ordered Cd₀.₄Zn₀.₆O (space group R3̄m, No. 166), Mg(Zn) defect (site 1 of 2), 1 in every 12 substituted
functional: r2SCAN+rVV10
ΔE_sub: -2.82 eV

Rb₂KAu₃Bi₂ (space group R3̄m, No. 166), Se(Bi) defect, 1 in every 8 substituted
functional: HSE06
remark: doubtful
ΔE_sub: -0.19 eV

WAl₄ (space group P1, No. 1), Bi(W) defect (11-fold site), 1 in every 6 substituted
functional: PBEsol
ΔE_sub: 3.21 eV

Ti4VN4 (space group I4/m), Mo substituting for V, 1 in 4
functional: HSE06
remark: doubtful: it includes the strain energy of another functional's geometry
ΔE_sub: 0.87 eV

AlB2-type MgB₂ (space group P6/mmm, No. 191), As(Mg) defect, 1 in every 18 substituted
functional: r2SCAN
remark: doubtful
ΔE_sub: 2.74 eV

AgZnGa (space group I4mm), Cd substituting for Zn, 1 in 9
functional: LDA
remark: doubtful: it includes the strain energy of another functional's geometry
ΔE_sub: 0.24 eV

In₃Ga₂AlAs₆ (space group Pmm2, No. 25), Si(Ga) defect, 1 in every 4 substituted
functional: r2SCAN
remark: doubtful
ΔE_sub: 1.49 eV

Mg2SiO4 (space group Cmc21), Mo substituting for Si, 1 in 6
functional: r2SCAN+D3(BJ)-ATM
ΔE_sub: 3.45 eV

FeRh₂In (space group Fm3̄m, No. 225), Ag(Rh) defect, 1 in every 16 substituted
functional: PBEsol
ΔE_sub: 1.03 eV

MnV2O4 (space group I41/amd), Ti substituting for V, 1 in 8
functional: r2SCAN+rVV10
remark: not the ground state; doubtful: the reference from which the result counts may be unsound
ΔE_sub: -1.97 eV

ZrCu₄Al (space group F4̄3m, No. 216), Sn(Al) defect, 1 in every 4 substituted
functional: r2SCAN
ΔE_sub: 0.82 eV

Ag₂HgSnS₂Se₂ (space group C2, No. 5), As(S) defect, 1 in every 8 substituted
functional: HSE06
remark: doubtful: it includes the strain energy of another functional's geometry
ΔE_sub: 1.38 eV